Computed values

According to r2SCAN on HSE06 geometries, a vacancy of Al in θ-Al2O3 [C2/m] (charge -1, spin 1, on the Al site with 4 O at a mean 1.77 Å, about C2h symmetry, nucleus: Al with 6 O at 1.89 to 1.96 Å, part of the defect, 3.61 Å from the atom with the most spin) has an aluminum-27 nuclear quadrupole coupling eQV_zz/h of 6.26 MHz and an integrated spin magnetization in the atom's Voronoi volume of -0.001 electrons. According to HSE06 hybrid DFT, Al on the N site (Al(N)) in wurtzite AlN [P63mc] (charge +3, spin 1/2, about C1 symmetry, nucleus: Al with 3 N at 1.83 to 1.87 Å and 1 Al at 2.54 Å, 2.54 Å from the atom with the most spin) (remark: this charge is never the stable one) has an aluminum-27 nuclear quadrupole coupling eQV_zz/h of 14.4 MHz, a quadrupolar asymmetry parameter ηQ of 0.31, an integrated spin magnetization in the atom's Voronoi volume of 0.104 electrons, a s-projected spin magnetization within the atom's PAW sphere of 0.011 electrons, an atomic p spin population ρp (PAW sphere) of 0.027 electrons and a d-projected spin magnetization within the atom's PAW sphere of 0.008 electrons.